Simulation summary

With r2SCAN on r2SCAN+rVV10 geometries, we obtain for a free-standing (111) film of 6 cation layers cut from monoclinic (P21/c) ZrO2 (bare, doped with 2 La for Zr and 1 O vacancy per 49 Å² cell, dopants in the outermost cation layer) (remark: not checked against measurements) a solution energy (taking up hexagonal La2O3 and giving off monoclinic ZrO2) of -0.723 eV per La and a change on doping in the vacuum-level step (face near the dopants minus far face) of -0.53 eV.
Calculations on a free-standing (110) film of 6 cation layers cut from rutile (P42/mnm) TiO2 (2×1 cell, bare, doped with 1 La for Ti and 1 interstitial H per 38 Å² cell, dopants in the middle layers) with one-shot HSE06 on r2SCAN+rVV10 orbitals and geometries (remark: not checked against measurements) yield a solution energy (taking up hexagonal La2O3 and H2O and giving off rutile TiO2) of 1.468 eV per La.